Q: What does PBE0@PBE give for the (11-20) surface of LaYO3 in P3m1 (3.8 Å film)?
A: The VBM depth below vacuum is 5.92 eV.